Simulation summary

Task: estimate the HSE06 hybrid DFT result for Cl on O's site in amorphous In-Zn oxide (In:Zn = 1:1) (remark: a learned potential made the glass; not checked against measurements; the sites that gave a value needn't be typical; some of the neutral vacancies are shallow in r2SCAN, and may ionise in a larger cell).
Answer: standard deviation over sites of the Fermi level, counted upwards from the conduction band minimum, at which the ion takes two electrons and parts into a neutral O vacancy and a distant ion (charge +1) 0.19 eV

Task: estimate the HISS result for Cl_O in amorphous Ga-Zn oxide (Ga:Zn = 2:1) (remark: a learned potential made the glass; not checked against measurements).
Answer: standard deviation over sites of the Fermi level, counted upwards from the conduction band minimum, at which the ion takes two electrons and parts into a neutral O vacancy and a distant ion (charge +1) 0.39 eV